r²SCAN gives monoclinic CdBeSr₄P₂As₂ (Pm, monoclinic) a mean distance from the Be site to its 3 nearest neighbours of 2.314 Å.

HSE gives InGaTeS5 (P1) a theoretical band gap of 3.0 eV.